First-principles data

compound; symmetry; system; functional; remark; calculated band gap [eV]; measured
ordered WS0.75Se1.25; P3m1, trigonal; (0001) biaxial strain, ε = +2%; SCAN; -; 0.58; -
SiO2; Cc, monoclinic; at 6 GPa; RPBE; -; 6.38; SiO2 (amorphous, fused silica) at ambient pressure: band gap 8.9 eV
α-AlF3; -; at 4 GPa; PBE0@PBE; -; 11.26; AlF3 (R-3c) at ambient pressure: band gap 11.0 eV (approximate value)
Ru6Ge2Si; P-6; -0.5% biaxial strain in the (0001) plane; PBEsol; -; 0.00; -
zinc-blende ZnSe; F-43m, cubic; (001) biaxial strain, ε = +1.2%; GW (G0W0 from PBEsol); -; 2.20; ZnSe (F-43m): band gap 2.7 eV (p-type)
Ba4Bi3; I-43d, cubic; +1.5% (111) biaxial strain, out-of-plane dimension fixed; PBEsol; -; 0.00; -
ordered In0.5Ga0.5Se; P-3m1, trigonal; (0001) biaxial strain, ε = +1.2%; GW (G0W0 from PBE); -; 0.86; -
PtS; P4_2/mmc, tetragonal; (001) biaxial strain, ε = -1%; PBEsol; doubtful; 0.43; unstrained PtS (tetragonal, B17, P42/mmc): optical gap 0.8 eV (polycrystal)